Simulation summary

Ti2MnFe [P4/mmm], +0.75% biaxial strain in the (001) plane by DFT-r2SCAN (remark: doubtful) => electronic density of states near the Fermi level (within about 0.2 eV) 0.648 states/eV per atom, Fermi velocity averaged over the Fermi surface 3.619 10⁵ m/s, spin polarisation of the electronic states near the Fermi level -56.96 %, largest on-site spin moment 1.534 μB
Ni3S2 [R32], +2.4% biaxial strain in the (11-20) plane by DFT (LDA) => electronic density of states near the Fermi level (within about 0.2 eV) 0.384 states/eV per atom, energy difference ΔE with respect to the unstrained lattice 11.00 meV atom⁻¹, ⟨σ∥⟩ (tension positive) 5.653 GPa